DFT results

r²SCAN gives an In substitutional on Ge (In_Ge) (site 1 of 6) in ordered Ge₀.₇₅Si₀.₂₅ [R3m, no. 160] (1/24 substitution) a substitution energy of 0.81 eV. GGA-PBEsol predicts that Au substituting for Pt in BaPtN [P42/mmc] (1 in 8) has a substitution energy of 1.22 eV. rVV10 gives a Br substitutional on Se (Br_Se) (site 5 of 5) in Zr₂Sn₃S₅Se₅ [P3m1, no. 156] (1/15 substitution) a substitution energy of -0.62 eV. MACE-MPA-0 (machine-learned potential) gives a Mn substitutional on Ni (Mn_Ni) in CoNi₂Sn₄ [R3̄m, no. 166] (1/8 substitution) a substitution energy of 0.77 eV.